Calculated properties

1. Ti13Ga3B20 in P-3m1: r2SCAN meta-GGA bulk modulus 209 GPa
2. B1 MgTe: r2SCAN+rVV10 bulk modulus 52 GPa
3. CaBe4CN2 in Amm2: r2SCAN meta-GGA bulk modulus 166 GPa
4. CaMg2N2 in P-3m1: r2SCAN meta-GGA bulk modulus 111 GPa
5. Nb3SiC in Cmcm: r2SCAN meta-GGA bulk modulus 231 GPa
6. Sc2WB6 in R-3m: r2SCAN meta-GGA bulk modulus 249 GPa
7. Ti4MnN2 in Cmcm: r2SCAN meta-GGA bulk modulus 174 GPa
8. Mn4TiTc3O12 in R3c: r2SCAN+U bulk modulus 202 GPa
9. BaBe2N2 in I4/mcm: r2SCAN meta-GGA bulk modulus 105 GPa
10. Sr3Ni2O6 in R-3c: r2SCAN+U bulk modulus 128 GPa
11. Co3(BO3)2 kotoite: r2SCAN+U bulk modulus 154 GPa
12. monoclinic TlGaSe2: r2SCAN+rVV10 bulk modulus 33 GPa